Simulation summary

TaB2 [I41/amd] was studied in HSE06, where its density of states within about 0.2 eV of the Fermi level equals 0.273 states/eV per atom.